Computed values

At the DFT-r2SCAN level, a neutral O vacancy (next to 1 O) in Ag6TeO8 [#148] (vs. pure elements, 30 atoms/cell) shows an energy of formation of 0.1 eV.
At the MACE-MPA-0 (machine-learned potential) level, a neutral In vacancy (site 2 of 2) in In3AlP4 [I-42m] (32-atom cell, from the pure elements) shows an energy of formation of 3.1 eV.
According to PET-OMat-S (machine-learned potential), a neutral Pd vacancy in Pd2Y3Si3 [#11] (vs. pure elements, 32 atoms/cell) has an energy of formation of 2.5 eV.
At the DFT-r2SCAN level, the (11-20) face of CsIBr2 (cesium dibromoiodide) [#166] (9.6 Å slab) shows a surface energy per unit area of 0.1 J m⁻².
At the DFT-r2SCAN level, Ta at the Ti position (site 3 of 5) in NiPd2Ti5Si8 [#6] (x_Ta = 10%) shows a unit cell dimension a of 6.354 Å, a b-axis length of 3.702 Å, a unit cell dimension c of 9.811 Å, an average of the 7 shortest interatomic distances from the doping site of 2.618 Å and a relative change in mean atomic volume of 0.304 %.
At the DFT-r2SCAN level, neutral antisite In on the Ga sublattice (site 1 of 3) in GaInAsSb [#8] (periodic cell with 36 atoms) shows a mean outward displacement of first-shell atoms from the defect site of 0.136 Å and a greatest distance moved by any host atom of 0.152 Å.
According to MACE-MPA-0 (machine-learned potential), GaPt10Ir2Mn3 [#25] (far configuration) has a pair binding energy (negative = bound) of 0.044 eV.
According to DFT-r2SCAN, GaAlIn3P5 [#20] has a me* of 0.12 mₑ.
According to DFT-HSE06, the (001) face of W6Ta [#139] (11.1 Å slab) has a calculated Eg of 0.0 eV.
According to PET-MAD-S 1.6 (machine-learned potential), Pb3CdZr5 [#193] has an average volume per atom of 23 Å³ per atom.
According to DFT (LDA), the (101) face of Ni2WTi3 [#123] (11.7 Å slab) (remark: doubtful: it includes the strain energy of another functional's geometry) has a surface energy per unit area of 3.0 J m⁻².
According to HISS, the (311) face of Si (silicon) (H-passivated thin film, t = 6.6 Å) has an electron affinity of 3.1 eV.